1. Mo3Si5C8 in R3m, P substituting for Si (site 4 of 5), 20% P: SCAN+rVV10 density of electronic states g(E) within roughly 0.4 eV on either side of the Fermi level 0.413 states/eV per atom
2. Ca2RhZn3 in R-3m, No. 166, neutral antisite Rh on the Ca sublattice, 24-atom cell: r2SCAN-L density of electronic states g(E) within roughly 0.4 eV on either side of the Fermi level 0.510 states/eV per atom